DFT results

Calculations on Ba6PdAg2Au [P21/c, monoclinic] with r2SCAN meta-GGA yield a ρλ along the worst axis of 60.2 ×10⁻¹⁶ Ω m².
With r2SCAN+rVV10, we obtain for Cs4U3PuS8 [R-3m, rhombohedral] a ρλ along the worst axis of 494 ×10⁻¹⁶ Ω m² and a current spin polarization of 100 %.
With r2SCAN meta-GGA, we obtain for YCuIn [P63/mmc, hexagonal] a ρλ along the worst axis of 19.2 ×10⁻¹⁶ Ω m².
Calculations on Fe3Co [Cmme, orthorhombic] with r2SCAN meta-GGA yield a ρλ along the worst axis of 12.1 ×10⁻¹⁶ Ω m² and a current spin polarization of 74 %.
With r2SCAN meta-GGA, we obtain for Sc3MoAl8 [R3m, rhombohedral] a ρλ along the worst axis of 94.6 ×10⁻¹⁶ Ω m².
Calculations on Zr2GaAl2 [Fdd2] with r2SCAN meta-GGA yield a ρλ along the worst axis of 30.5 ×10⁻¹⁶ Ω m².
Calculations on In3BiTe [P21/m] with r2SCAN+rVV10 yield a ρλ along the worst axis of 575 ×10⁻¹⁶ Ω m².
Calculations on Ta2MnNi9 [P4/mmm, tetragonal] with r2SCAN meta-GGA yield a ρλ along the worst axis of 119 ×10⁻¹⁶ Ω m².